DFT results

We ran r²SCAN+rVV10 on Al(110) slab, initially bare, with Br surface coverage of 1.1 atoms per square nanometre (A = 0.90 nm² per surface cell) (remark: from a provisional projection) and found that its pre-modification mean ICOHP of the Al-Al back bonds that survive, at surface Al that becomes bonded to 1 added Br is -2.21 eV and its final-state average ICOHP of the unbroken back bonds to Al of surface Al atoms having 1 added Br neighbors is -1.93 eV. When α-Al2O3(0001) bearing 15.3 bridging OH groups per nm², after uptake of 4.4 HCl per nm² (A = 1.37 nm² per surface cell) is calculated with r²SCAN+rVV10 (remark: from a provisional projection), the initial-state average ICOHP of the back bonds to Al left unbroken, for surface O that gains 1 added H neighbours is -5.18 eV and the mean ICOHP of the intact O–Al back bonds after modification, for surface O bonded to 1 added H is -3.94 eV.